DFT results

[r2SCAN] cubic AlNaCs2F6 (Fm-3m, no. 225), (110) facet, 6.1 Å film: electron affinity (EA) = 1.15 eV
[GAM] perovskite GaYO3 (Pnma, no. 62), (001) facet, 10.5 Å film: electron affinity (EA) = 3.20 eV
[HSE06+D3(BJ)] monoclinic Bi5SbS3Te6 (Cm, no. 8), free-standing 2D crystal, 1 layer (remark: doubtful): electron affinity (EA) = 4.34 eV
[LDA+U] perovskite CrInO3, (001) facet, 7.7 Å film (remark: not the ground state): electron affinity (EA) = 4.80 eV